We ran DFT (LDA) on magnesium orthogermanate (space group Fd-3m, No. 227) (uniaxial strain ∥ [001]: +1.2%) and found that its computed min. direct gap is 3.246 eV. When Mg2GeO4 (spinel, Fd-3m) is measured, the optical gap is 5.1 eV (film, spectroscopic ellipsometry). When SnZr2S6 (space group C2/m, No. 12) is calculated with r2SCAN+rVV10, the average distance d_avg from Zr to the 6 nearest atoms is 2.571 Å. When Na5BiF8 (space group C2/m) (on the lattice of Ag5BiF8) is calculated with hybrid DFT (HSE06), the computed energy band gap is 6.03 eV. We ran DFT-PBEsol on In2Co2Sr (space group I4/mmm, No. 139) and found that its ΔEf is 0.04 eV per atom. We ran SevenNet-0 (machine-learned potential) on cubic zirconium trialuminide (at 6 gigapascals) (remark: without LO-TO splitting) and found that its highest-frequency Γ mode without LO–TO splitting is 302 cm-1. When MnAuPt6 (space group Fm-3m, No. 225) is calculated with WC (remark: not the ground state), the computed energy band gap is 0.00 eV. We ran DFT (r2SCAN) on PdRb2Se2 (space group Immm, No. 71) and found that its volume per atom is 29.6 Å3/atom. We ran DFT (r2SCAN) on SnMg2S3O (space group Cm, No. 8) and found that its average electron effective mass is 0.28 m₀. When InAlCaO4 (space group P21/m, No. 11) is calculated with MACE-MPA-0 (machine-learned potential), the G_Hill is 32.76 GPa, the polycrystalline Young's modulus (Hill) is 83.81 GPa, the maximum phonon frequency at Γ (simulation cell) is 636.4 cm-1, the CaAl2O4–CaIn2O4 mixing energy (P21/m endmembers as reference) is 30.58 meV/atom, the Poisson's ratio (Voigt–Reuss–Hill average) is 0.279 and the longitudinal wave velocity of the polycrystalline aggregate is 4.850 km/s. We ran r2SCAN-L on AlBi2Ca2BO8 (space group Cm, No. 8) (remark: doubtful) and found that its average electron effective mass is 1.04 m₀. When YInO3 (space group Pnma) (+1.5% shear strain between [001] and [010]) is calculated with DFT-PBEsol, the computed min. direct gap is 2.773 eV. We ran SCAN on TlPdTiLi (space group F-43m, No. 216) and found that its volume per atom is 15.9 Å3/atom.